{"formula": "clean W(110) surface", "case": "H2O adsorbed on a full inhibitor layer of hexamethyldisilazane (bound by SiMe3(NHSiMe3) → Si2C6H18N* + ½ H2; 2.0 per nm²), 1.48 nm² surface unit cell, gas-phase pressure of 10 Pa", "xc": "transition-state theory on r2SCAN+rVV10", "remark": "this method missed its lab check on layers' densities and losses; includes a rearrangement of the surface; some of the layer's molecules broke further as it was packed", "log10 of the equilibrium fractional coverage by the intact molecule, ignoring reactions (250 °C)": -6.3}
{"formula": "substitutional Ag at the Al site 4.2 Å below the Al/Ni-terminated NiAl(110) surface", "xc": "r2SCAN+rVV10 on rescaled rev-vdW-DF2 geometries", "remark": "the same calculation in rev-vdW-DF2 missed its lab check on pure metals", "substitution energy (Ag taken from solid Ag, Al returned to solid Al) [eV]": 1.91}
{"formula": "coincidence interface of Al3Sc(111) with Si-terminated 3C-SiC(111)", "case": "lattices matched 4:13 by surface cells, in-plane rotation 13.9°, SiC lattice strained to fit by 4.1% and 4.1%", "xc": "PBEsol", "remark": "the same calculation in r2SCAN missed its lab check; an idealized interface; the partner is strained, as a thick film wouldn't be; its electronic or magnetic state is unsure", "work of adhesion [J/m²]": 2.82}
{"formula": "metathesis reaction CrO2Cl2 + Si2H6 → CrH(O)2Cl + SiH3SiH2Cl in the gas phase", "xc": "PW6B95-D3(BJ)//ωB97X-D3(BJ)", "remark": "not checked against measurements", "activation enthalpy at 298 K (from separated reactants, singlet path) [kJ/mol]": 93.8}
{"formula": "amorphous HfO2 bearing 6.7 OH groups per square nanometer", "case": "N atom (bonded to 3 C, and to Hf of the surface) of intact adsorbed NEt3, surface coverage 0.84 nm⁻²", "xc": "r2SCAN ΔSCF on r2SCAN+rVV10 geometries", "remark": "its lab check passed, but had no case like this; one small patch, and a learned potential made the glass", "core-level N 1s binding energy (from the vacuum level of the adsorbate-free surface, calibrated to one measured line) [eV]": 403.90}
{"formula": "amorphous Si3N4 with NH2 and NH surface densities of 4.3 and 4.3 nm⁻²", "case": "etch step (*N)3SiF + HF(g) + NH3(g) → (*N)2SiF2 + *NH + NH3(g) (HF breaking the Si-N back bond, with NH3 as the proton's relay), Si site with initial bond lengths Si-F 1.61 Å and Si-N 1.74, 1.74, 1.75 Å, breaking the 1.74 Å bond, 1.16 nm² cell", "xc": "r2SCAN+rVV10", "remark": "one patch of a glass that a learned potential made; one site of one small amorphous model; the surface is metastable, as it has a lower form", "calculated gap of the thin slab with its surface states (before the step) [eV]": 3.86}
{"formula": "polar o-Hf0.5Zr0.5O2 with 3.12% of the cations replaced by Ca and 1.56% of the O sites left vacant as compensation", "case": "in-plane lattice fixed to the polar phase's (001) plane at -1% biaxial strain, most stable orientation of this phase, one Zr16Hf15CaO63 special quasirandom structure", "xc": "PBEsol", "remark": "not checked against measurements", "energy relative to the polar Pca21 film [meV per formula unit]": 0.0}
{"formula": "aqueous conversion of [VO2(H3PO4)(H2O)3]⁺ (distorted octahedral, singlet, ligand bound by 1 phosphoryl O, protonated at phosphoryl O ×3) to [VO2(H3PO4)(H2O)2]⁺ (trigonal bipyramidal, singlet, ligand bound by 1 phosphoryl O, protonated at phosphoryl O ×3)", "case": "balanced by liquid water; ligand, in any protonation state: phosphate", "xc": "ωB97M-V/SMD//B3LYP-D4 with no outer waters", "remark": "not checked against measurements", "standard Gibbs energy change at 25 °C [kJ/mol]": 2.8}
{"formula": "bare silicon (100) with p(2×2) dimer buckling", "case": "recoil ejection of Si from the surface, kick along the outward normal to the Si atom, which has 4 Si-Si bonds to the surface and lies 1.46 Å below the highest atom, 1.18 nm² cell at 0 K", "xc": "r2SCAN molecular dynamics", "remark": "not checked against measurements", "outward kinetic energy left to the Si once it has escaped (estimated after a recoil of 10.49 eV) [eV]": 0.58, "outward kinetic energy left to the Si once it has escaped (estimated after a recoil of 11.61 eV) [eV]": 1.79}
{"formula": "dissociative (e,2e) reaction of gas-phase TiCl yielding Ti⁺ and atomic Cl", "xc": "CCSD(T)//ωB97X-D3(BJ)", "remark": "not checked against measurements", "thermochemical threshold energy at 0 K [eV]": 11.31}
{"formula": "elementary step *BF → *B + *F on Rh(111)", "xc": "rev-vdW-DF2", "B-F distance in the transition state (breaking bond) [Å]": 2.33, "magnitude of the transition state's imaginary frequency (rigid slab) [cm-1]": 152, "net Bader charge on the adsorbate in the transition state [e]": -0.14, "zero-point correction to the forward barrier [eV]": -0.04}
{"formula": "orthorhombic (Pca2_1) Hf0.5Zr0.5O2(001) ferroelectric capacitor with W(110) electrodes at zero bias", "case": "8 cation planes thick, ordered alloy, bcc W strained to fit the film, abrupt single-domain model, polarization counted from cubic fluorite, with W in place of all the outermost cations and 1 O added for each outermost cation at its top interface", "xc": "PBEsol on r2SCAN+rVV10 geometries", "remark": "not checked against measurements", "difference between the polarities in the two interfaces' mean electron barrier (polarized up minus down) [eV]": -0.61, "energy difference between the polarities (polarized up minus down) [J/m²]": -0.31}
{"formula": "bare NiO(100) slab", "case": "recoil ejection of O from the surface, outermost surface O, 5-fold coordinated to Ni, kicked straight out along the normal, lateral cell area 1.38 nm², 0 K", "xc": "r2SCAN molecular dynamics", "remark": "not checked against measurements; from the kinematics of one elastic head-on hit from behind, so not a sputtering threshold", "minimum He ion energy to give the threshold recoil [eV]": 11.3, "minimum Ne ion energy to give the threshold recoil [eV]": 7.36, "minimum Ar ion energy to give the threshold recoil [eV]": 8.90, "minimum Kr ion energy to give the threshold recoil [eV]": 13.5, "minimum Xe ion energy to give the threshold recoil [eV]": 18.8, "minimum electron energy to give the threshold recoil [keV]": 50.5}
{"formula": "amorphous InGaZnO_x (In/Ga/Zn molar ratio 1/4/1)", "case": "O atom (bonded to 3 Ga; to 3 Ga and 1 Zn without the defect; 3.04 Å from the defect) at an O vacancy holding one H (charge +1; as H on metal; the missing O was bonded to 1 In and 2 Ga; nearest metals Ga at 1.9 Å, In at 2.5 Å, Ga at 2.9 Å, Ga at 2.9 Å and Ga at 3.3 Å)", "xc": "r2SCAN", "remark": "not checked against measurements; a learned potential made the glass; without the cell's charged background, about 0.2 eV higher per unit of positive charge; with the core hole its sign may differ", "initial-state O 1s binding-energy shift (relative to its element's mean in the defect-free film) [eV]": 0.42, "initial-state O 1s binding-energy shift (relative to the same atom without the defect) [eV]": 0.01}
{"formula": "amorphous In-Zn mixed oxide with a molar In-to-Zn ratio of 2:1", "case": "O atom (bonded to 2 In and 1 Zn at 1.87 to 2.17 Å), pristine, quenched model 1", "xc": "r2SCAN", "remark": "such values missed their lab check; a learned potential made the glass", "quadrupole coupling C_Q of ¹⁷O [MHz]": 5.19, "field-gradient asymmetry η": 0.53}
{"formula": "wurtzite Ga0.75Sc0.25N with 12.5% Y on the cation sublattice", "case": "zero stress, single Ga30Sc12Y6N48 SQS, monodomain state", "xc": "LDA", "remark": "not checked against measurements", "piezoelectric constant e33 [C/m²]": 2.41, "piezoelectric constant e31 [C/m²]": -0.67, "piezoelectric constant e15 [C/m²]": -0.28, "piezoelectric constant e31,f of a clamped film [C/m²]": -2.23}
{"formula": "gaseous tris(dimethylamido)indium (In(NMe2)3)", "case": "C atom (bonded to 3 H and N; one of 6 alike), one molecule in free space", "xc": "r2SCAN on r2SCAN+rVV10 geometries", "Bader charge of C (ground state) [e]": 0.40, "Bader charge of C (with the core hole, counting its charge) [e]": -0.74}
{"formula": "hydroxylated anatase TiO2(001) (4.7 nm⁻² terminal OH) with 4.7 nm⁻² adsorbed HCl", "case": "periodic surface cell, 1.28 nm² in area", "xc": "HSE06//r2SCAN+rVV10", "highest occupied level of the slab's upper half (relative to vacuum) [eV]": -8.85, "lowest unoccupied level of the slab's upper half (relative to vacuum) [eV]": -5.39}
{"formula": "tantalum (Ta)", "sg": "No. 229", "case": "Ta-site Rh impurity at the screw dislocation (b = 1/2⟨111⟩), b = 1/2⟨111⟩, ξ ∥ ⟨111⟩, defect repeated periodically every 8.5 Å along the line", "xc": "r2SCAN on PBEsol geometries", "remark": "this method missed its lab check; only the best place tried, as it's hardly bound or is repelled", "binding energy to the dislocation (positive if they attract) [eV]": -0.05}
{"formula": "N at the Σ19 (116)[1-10] symmetric tilt grain boundary in bcc Mo", "case": "interstitial, 1.63 solute atoms per nm²", "xc": "r2SCAN", "shortest N-Mo distance [Å]": 2.08, "Bader charge of the N solute [e]": -1.50, "expansion normal to the boundary, relative to the clean one [Å]": 0.01}
{"formula": "low-density amorphous InGaZnO4 (5.53 g/cm³)", "case": "O atom (neighbours Zn at 1.88 Å (which has 3 O), Zn at 1.93 Å (4 O), In at 2.01 Å (4 O); 3.39 Å from the defect) at an O vacancy (charge +2; the missing O was bonded to 2 In and 1 Zn; nearest metals Zn at 2.8 Å, In at 2.9 Å, Zn at 3.2 Å, In at 3.3 Å and Ga at 3.6 Å)", "xc": "LAK on r2SCAN geometries", "remark": "such values missed their lab check; a learned potential made the glass; the sign means little, as η is near 1", "quadrupole coupling C_Q of ¹⁷O [MHz]": -3.36, "field-gradient asymmetry η": 0.94}
{"formula": "the reaction Co(CO)3(NO)* → Co(CO)3* + NO* on Si-terminated CoSi2(111) precovered with 3.6 CO per nm²", "case": "1.12 nm² cell", "xc": "RPBE//rev-vdW-DF2", "remark": "the path may rise further; only an estimate, as no saddle converged", "energy of the transition state relative to the gas-phase reactant [eV]": 1.64}
{"formula": "the reaction HCOOH* + Cl* → HCOO* + HCl* on Co(0001)", "xc": "harmonic transition-state theory on rev-vdW-DF2", "remark": "this method missed its lab check on barriers", "log10 of the forward rate constant in s⁻¹ (200 °C, per site at unit coverages)": 4.7, "log10 of the forward rate constant in s⁻¹ (300 °C, per site at unit coverages)": 6.4, "log10 of the forward rate constant in s⁻¹ (400 °C, per site at unit coverages)": 7.6, "log10 of the backward rate constant in s⁻¹ (300 °C, per site at unit coverages)": 12.9}
{"formula": "bare Ru(0001)", "case": "MoO2Cl2 adsorbed on a full inhibitor layer of acetylacetone (enol) (bound by Hacac → C5H7O2* + ½ H2; 2.5 per nm²), less one molecule per cell,, 1.57 nm² cell, gas at 10 Pa", "xc": "transition-state theory on r2SCAN+rVV10", "remark": "not checked against measurements; with estimated vibrations", "log10 of the equilibrium fractional coverage by the intact molecule, ignoring reactions (400 °C)": 0.0}
{"formula": "the gas-phase reaction Ru(nacnac)3 → Ru(nacnac)2 + nacnac", "case": "nacnac: N,N'-dimethyl-2,4-pentanediiminato", "xc": "PBE0-D3(BJ)", "Ru-N distance to the leaving ligand in the reactant [Å]": 2.120, "total Wiberg-Mayer bond order to the leaving ligand": 0.85, "Bader charge on the leaving ligand in the reactant [e]": -0.54, "electronic dissociation energy to unrelaxed fragments [kJ/mol]": 469}
{"formula": "Nb segregated to the coincidence interface between Mo(110) and TiN(001)", "case": "one solute atom per 0.84 nm², with TiN strained -1.9% and -4.1% to fit a 12:10 surface-cell match at 26.2° rotation", "xc": "r2SCAN", "remark": "this method missed its lab check; an idealized interface, with no sites tried inside the TiN; may not be fully relaxed; the fracture surfaces are metastable", "Rice-Wang change in the work of separation per solute atom (negative if embrittling) (solute on the Mo fracture surface) [eV]": -0.01, "change in the work of separation per area (solute on the Mo fracture surface) [J/m²]": 0.00}
{"formula": "pair of neutral Na and Ti atoms in vacuum", "case": "lowest electronic state found, relative to the separated-atom limit", "xc": "scalar-relativistic ωB97M-V", "remark": "not checked against measurements", "interaction energy (0.4 Å apart) [eV]": 1072.4, "interaction energy (0.45 Å apart) [eV]": 766.0, "interaction energy (0.5 Å apart) [eV]": 555.8, "interaction energy (0.6 Å apart) [eV]": 312.2, "interaction energy (0.7 Å apart) [eV]": 190.9, "interaction energy (0.8 Å apart) [eV]": 125.8}
{"formula": "clean Cu(110) surface", "case": "reaction [C4H9S]* + Hf(NMe2)4 → NMe2* + [C4H9S]Hf(NMe2)3 (Hf(NMe2)4 = tetrakis(dimethylamido)hafnium) at a full inhibitor layer of butanethiol (bound by BuSH → C4H9S* + ½ H2; 5.6 per nm²), 1.08 nm² surface unit cell, gas-phase pressure of 10 Pa", "xc": "transition-state theory on rev-vdW-DF2//r2SCAN+rVV10", "remark": "not checked against measurements; a structure isn't fully relaxed; a surface atom is drawn up, over an unknown barrier; an inhibitor lifts off the surface, over an unknown barrier; from a constrained structure, not a true saddle; includes a rearrangement of the surface; the final products' energy is unknown; the top may be a constrained point on the way into the layer; with estimated vibrations", "log10 of the net rate per site in s⁻¹, ignoring competing reactions (150 °C)": -30.3, "log10 of the net rate per site in s⁻¹, ignoring competing reactions (250 °C)": -25.6, "log10 of the net rate per site in s⁻¹, ignoring competing reactions (350 °C)": -22.3}
{"formula": "CH3CH2CH2CH3 adsorbed on the Al-terminated RuAl(100) surface", "xc": "rev-vdW-DF2", "remark": "this method missed its lab check on binding energies", "harmonic free energy of adsorption at 10 Pa (200 °C) [eV]": 0.74, "harmonic free energy of adsorption at 10 Pa (300 °C) [eV]": 0.96, "harmonic free energy of adsorption at 10 Pa (400 °C) [eV]": 1.18}
{"formula": "polar o-ZrO2 with 6.25% of the cations replaced by Ga and 1.56% of the O sites left vacant as compensation", "case": "(111)-oriented film, ε = -1% (biaxial), one Zr30Ga2O63 special quasirandom structure, monodomain, x1 along the long cell axis, x3 along P referenced to fluorite", "xc": "r2SCAN+rVV10", "remark": "not checked against measurements; the polar phase is strongly distorted", "piezoelectric constant e31 [C/m²]": -0.32, "piezoelectric constant e32 [C/m²]": -2.30, "piezoelectric constant e15 [C/m²]": -0.11, "piezoelectric constant e24 [C/m²]": 1.29}
{"formula": "zinc-blende indium arsenide", "sg": "No. 216", "case": "Ge substituting for As", "xc": "HSE06", "distance from the Ge atom to its nearest neighbour, In (charge 0) [Å]": 2.58, "displacement of the Ge atom from the lattice site (charge 0) [Å]": 0.01}
{"formula": "gaseous CCl2⁻", "case": "doublet, anion of: dichloromethylene", "xc": "ωB97X-D3(BJ)", "zero-point energy [eV]": 0.082}